DFT results

We ran HSE06 on TlAlPAs (Cm) and found that its mean distance from the Tl site to its 4 nearest neighbours is 2.632 Å.